Computed values

VNb2 (space group I4/mmm), on the lattice of VW2 by DFT (PBEsol) (remark: doubtful) → bare c-axis plasma frequency ωp,c 7.748 eV
NiAl4Ga (space group P4/mmm), on the lattice of NiAl4Si by r2SCAN meta-GGA → mean nearest-neighbor separation 2.456 Å, average nearest-neighbor distance at the 8-coordinate Ga site 2.605 Å